Calculated properties

Within G0W0@ωB97X-D3(BJ)//ωB97X-D3(BJ), gaseous SiH2FCl (name: chlorofluorosilane) (remark: not checked against measurements) is found to have an EB of occupied level 7 (numbered from the HOMO, degenerate levels grouped) of 25.9 eV and an EB of occupied level 8 (numbered from the HOMO, degenerate levels grouped) of 37.7 eV.